Calculated properties

We ran PBE+D3(BJ) on In2SeS [P63mc] and found that its lowest optical phonon at the zone centre (negative if imaginary) is 19.75 cm⁻¹.

We ran MACE-MPA-0+D3(BJ) (machine-learned potential) on MgZn5O6 [P31m] and found that its lowest optical phonon at the zone centre (negative if imaginary) is 97.39 cm⁻¹.

When In4NP2As [R3m] is calculated with DFT-PBE, the lowest optical phonon at the zone centre (negative if imaginary) is 35.13 cm⁻¹.

When In2PAs [I-42d] is calculated with MACE-MPA-0 (machine-learned potential), the lowest optical phonon at the zone centre (negative if imaginary) is 63.76 cm⁻¹.